DFT results

| Crystal | Space group | Method | Result |
|---|---|---|---|
| tetragonal indium oxyfluoride | P4$_1$2$_1$2 | r2SCAN | unsigned quadrupole coupling constant (QCC) of O 6.22 MHz; highest zero-field quadrupole resonance frequency of the O nuclei 1.87 MHz; F-site V$_{zz}$ -7.31 ×10²¹ V/m²; η of the EFG at F 0.26 |
| tetragonal Au$_2$ScSb | P4/mmm | r2SCAN | Sc 3d electron count per atom (filled states) 2.0; E$_F$-referenced center of mass of the occupied Sc 3d partial DOS -2.44 eV; Au 5d electron count per atom (filled states) 9.7; E$_F$-referenced center of mass of the occupied Au 5d partial DOS -4.66 eV; Sb 5s electron count per atom (filled states) 1.7; E$_F$-referenced center of mass of the occupied Sb 5s partial DOS -9.83 eV |